DFT results

We ran r²SCAN on the (111) surface of PrRh3C (Pm-3m) (ending in half a plane of C over PrRh3) and found that its vacuum work function is 4.12 eV.
When a (110) slab of cubic rubidium tin chloride (Rb2SnCl6) (No. 225) (terminated by 2 Cl, with Rb2SnCl2 beneath, from the bulk band edges) is calculated with r²SCAN+rVV10, the CBM depth below vacuum is 4.75 eV.
We ran r²SCAN+rVV10 with HSE06 band edges on neodymium on the zinc site (Nd_Zn) in trigonal magnesium zinc selenide (MgZnSe2) (No. 156) (growth conditions giving the lowest defect formation energy) and found that its ΔHf (EF = E_VBM + Eg/2) is 0.80 eV.
When a (021) slab of monoclinic yttrium bismuth oxide (YBiO4) (No. 15) (terminated by a half-occupied layer of O, with O, a half-occupied layer of O and O beneath, from the bulk band edges) is calculated with HSE06, the ionization potential (IP) is 7.42 eV.
We ran r²SCAN+rVV10 with HSE06 band edges on a missing zinc atom (V_Zn) in monoclinic cadmium zinc telluride (CdZn2Te3) (No. 9) (Wyckoff position 4a at (0.0, 0.25, 0.5), chemical potentials most favourable to the defect) and found that its ΔHf (EF = E_VBM + Eg/2) is 0.51 eV.
We ran HSE06 on a disordered solid solution of Sn(S0.628O0.372)2 (No. 164) (remark: The cell didn't keep the structure that is given, since its atoms lie 0.36 Å (rms) from their sites, so its values are those of a distorted form) and found that its computed band-gap energy (incl. SOC) is 2.75 eV.
When a (103) slab of tetragonal barium gold sulfide (BaAu2S2) (No. 141) (terminated by a half-occupied layer of Au, with S beneath, from the bulk band edges) is calculated with HSE06, the CBM depth below vacuum is 2.85 eV.
We ran HSE06 on the (001) surface of CuIn3P2S2 (P-4m2) (ending in half a plane of Cu over S, from the bulk band edges) and found that its ionization potential (IP) is 5.75 eV.
We ran r²SCAN on the dilute limit of Sr doping in cubic scandium cobalt carbide (ScCo3C) (No. 221) (remark: it replaces Sc; with a chemical potential of -0.83 eV for the replaced atom) and found that its heat of solution ΔH_sol from the pure element is 2.16 eV.
We ran HSE06 on a (20-1) slab of monoclinic Ag2In2SeS3 (No. 5) (S-terminated, with In beneath, from the bulk band edges) and found that its ionization potential (IP) is 6.31 eV.
When a pair made of calcium on the aluminum site and lithium on the aluminum site (Ca_Al–Li_Al) in aluminum nitride (AlN) is calculated with HSE06 (remark: the host may rearrange around Ca_Al–Li_Al(+1)), the total magnetization for charge state q = +1 is 2 Bohr magnetons.
We ran r²SCAN+rVV10 on a (10-10) slab of wurtzite AlSb (No. 186) (AlSb-terminated, with AlSb beneath) and found that its Al surface-atom displacement along the outward normal, referenced to the slab center is -0.61 Å and its Sb surface-atom displacement along the outward normal, referenced to the slab center is 0.26 Å.
When a (001) slab of orthorhombic Ca-Au-Ga compound CaAuGa (No. 62) (Ca-terminated, with Au beneath) is calculated with r²SCAN, the vacuum work function is 2.83 eV.
When silver on the magnesium site (Ag_Mg) in orthorhombic silver magnesium vanadium oxide (AgMgVO4) (No. 62) is calculated with HSE06, the transition level ε(+/0) measured from the VBM is 0.07 eV, the transition level ε(+/0) measured down from the CBM is 3.75 eV, the transition level ε(0/−) measured from the VBM is 1.02 eV and the transition level ε(0/−) measured down from the CBM is 2.79 eV.
We ran r²SCAN with HSE06 band edges on the scandium self-interstitial (Sc_i) in wolframite-type ScNbO4 (No. 13) and found that its PL FWHM (300 K, hole capture, initial charge +2) is 0.47 eV.
We ran r²SCAN with HSE06 band edges on F on Se's site in RuAsSe (P21) (site 2a at 0.35 0.88 0.88, in the growth that favours it most) and found that its defect formation energy of the +1 charge state for EF at the valence band edge is 0.80 eV, its defect formation energy of the 0 charge state for EF at the valence band edge is 1.68 eV, its defect formation energy of the -1 charge state for EF at the valence band edge is 2.63 eV, its defect formation energy of the -2 charge state for EF at the valence band edge is 4.52 eV and its defect formation energy of the -3 charge state for EF at the valence band edge is 6.44 eV.
We ran r²SCAN with HSE06 band edges on titanium on the tantalum site (Ti_Ta) in orthorhombic magnesium tantalum oxide (MgTa2O6) (No. 60) and found that its number of unpaired electrons per defect of charge +3 is 0.00, its number of unpaired electrons per defect of charge +2 is 1, its number of unpaired electrons per defect of charge +1 is 0.00, its number of unpaired electrons per defect of charge 0 is 1, its number of unpaired electrons per defect of charge -1 is 0.00 and its number of unpaired electrons per defect of charge -2 is 1.
We ran r²SCAN+rVV10 on a (10-12) slab of trigonal calcium magnesium antimonide (CaMg2Sb2) (No. 164) (Sb-terminated, with Mg beneath) and found that its isotropic part of the surface stress tensor (positive for tension) is 0.1 N/m.
We ran HSE06 on diffusion of interstitial arsenic in α-quartz GeO2 (No. 152) (charge state -1) and found that its Em (along [0 0 1] and possibly other directions) is 1.56 eV.
We ran r²SCAN on a (01-114) slab of rhombohedral BaNb2O3(PO4)2 (No. 167) (O-terminated, with a half-occupied layer of O and O beneath) and found that its surface energy is 0.76 J/m^2.
When a (100) slab of alpha-SrTa2O6 (terminated by 2 O, with Sr beneath, from the bulk band edges) is calculated with HSE06, the ionization potential (IP) is 7.71 eV.
When a pair made of magnesium on the zirconium site and interstitial fluorine (Mg_Zr–F_i) in monoclinic ZrO2 (No. 14) is calculated with HSE06 (remark: Mg_Zr–F_i(-1) can rearrange into a lower defect; Mg_Zr–F_i can rearrange into a lower defect), the transition level ε(−/3−) measured from the VBM is 2.14 eV and the transition level ε(−/3−) measured down from the CBM is 3.07 eV.
When selenium on the arsenic site (Se_As) in monoclinic barium arsenide (BaAs2) (No. 7) (Wyckoff position 2a at (0.72, 0.15, 0.25), chemical potentials most favourable to the defect) is calculated with r²SCAN+rVV10 with HSE06 band edges (remark: further charges may be stable), the defect formation energy of the +1 charge state for EF at the valence band edge is 1.39 eV.
When a (10-12) slab of hexagonal BaTiO3 (No. 194) (terminated by 2 O, with a half-occupied layer of Ba4O4, Ti and O beneath) is calculated with r²SCAN, the surface energy is 1.20 J/m^2.